Computed values

RPBE on r²SCAN geometries gives Ni diffusing by the vacancy mechanism in TaN (P-62m, No. 189) (on Ta's site, paired with a vacancy of Ta) (remark: the same calculation in r2SCAN missed its lab check; may not be converged with the cell's size) an activation energy of diffusion at a fixed vacancy concentration of 3.17 eV.
GGA-PBEsol predicts that adsorbed atomic F on the (111) surface of Al (Fm-3m) (unreconstructed, with the B step (close-packed, with a triangular microfacet), on the vicinal (332) surface with terraces 13.1 Å wide, one F per 8.5 Å of step, with F at the step, bonded to 2 Al of the step's edge) (remark: converged only to about 0.04 eV) has a WF shift vs. the pristine surface of 0.02 eV.
rev-vdW-DF2 gives SiHCl3* dissociation to SiHCl2* + Cl* on the (100) face of Ni-terminated δ-Ni2Si, axes chosen so that b < a < c, carrying 13.4 Si per nm² (1.05 nm² cell) (remark: this method missed its lab check on clean surfaces' barriers; it binds differently on the clean surface) a change in transition-state energy from the clean surface, with both energies relative to the gas of 1.33 eV.
r²SCAN predicts that an O atom (bonded to 3 Ga; 3.95 Å from the defect) at an O vacancy with one H 3.0 Å away (charge -1; as H on metal; the missing O was bonded to 3 Ga; the metals nearest to the vacant site are Ga at 1.0 Å, Ga at 1.8 Å, Ga at 2.5 Å, Ga at 3.0 Å and Ga at 3.2 Å) in amorphous form of Ga2O3 (remark: such values missed their lab check; a learned potential made the glass; metals trap two of the electrons; includes a lasting rearrangement of the glass) has a nuclear quadrupole coupling constant C_Q of ¹⁷O of 5.16 MHz and a quadrupolar asymmetry parameter ηQ of 0.25.
HSE06 (partly with r²SCAN force constants) + T-matrix and Boltzmann transport gives the point defect Ru(In) in c-In2O3 (S6-symmetric In site, charge +2, 3 unpaired electrons, no free-carrier scattering, 1e20 defects/cm³) (remark: the same calculation in r2SCAN missed its lab check on dopants that give free carriers; the defect's scattering is probably a little low; leaves out scattering by the defect's spin or reorientation; the change in the bonds probably reaches beyond the atoms calculated) a phonon thermal conductivity at 300 K with defect-induced force-constant changes but no mass difference of 11.8 W/(m·K).
ωB97X-D3(BJ) gives the insertion reaction W(CH3)6 + SiH2 → W(SiH2CH3)(CH3)5 in the gas phase a length of the reacting W–C bond in the first reactant of 2.13 angstrom, a BO_Mayer(W–C) of the reacting bond in reactant 1 of 1.09 and an atomic charge of W in the first reactant from Hirshfeld population analysis of 0.64 e.
HSE06 ΔSCF on r²SCAN+rVV10 geometries gives a C atom (in C4H12N2Sn; bonded to 3 H and N; one of 4 alike) of the adsorbed product of the step O-H* + O-Sn(NMe2)3* → (O)2Sn(NMe2)2* + HNMe2 (earlier: Sn(NMe2)4 binds at O-H and loses NMe2 as HNMe2) on InGaZnO4 (amorphous, 6.9 surface OH per nm²) (coverage 0.86 per nm²) (remark: not checked against measurements; one small patch, and a learned potential made the glass; the surface is metastable, as it has a lower form; the product may have lower forms) a C 1s binding energy shift with respect to C bound to 3 H and one N in gas-phase TDMASn of -0.99 eV.
GGA-PBEsol predicts that substitutional Cu on Rh sites at the RhAl(110)/O-terminated α-quartz SiO2(0001) coincidence interface (one solute atom per 1.25 nm², matched at 10:6 surface cells, rotated by 0°, SiO2 strained by 0.9% and -1.1%) (remark: the same calculation in r2SCAN missed its lab check; an idealized interface, with no sites tried inside the SiO2; the partner has distorted; the conductor would break within itself first; the fracture surfaces are metastable; the bare oxygen-rich face may have a lower form) has a Rice-Wang embrittlement energy per solute atom, signed negative for embrittlers and positive for cohesion enhancers, solute ending up on the RhAl fracture surface of 0.39 eV.